DFT results

(101)-oriented alpha-cristobalite SiO2 with 4.9 Q3 Si-OH surface sites per nm², band of the rock of CH3 bonded to C (the 3rd highest in wavenumber of 3 such; one mode per cell) at the reacting site after the step O-H* + Mo(NtBu)2(NMe2)2 → O-Mo(NtBu)2(NMe2)* + HNMe2, in-plane cell area of 1.6 nm² by r2SCAN+rVV10 (remark: not checked against measurements; the product may have lower forms; less sure, as it couples to atoms that were held) -> surface-normal component of the infrared intensity per cell 0.9 km/mol